crystal & space group & method & energy of formation [eV per atom] \\
\hline
Ca$_{3}$Ni$_{7}$SiGe & R3m, rhombohedral & DFT-PBEsol & -0.39 \\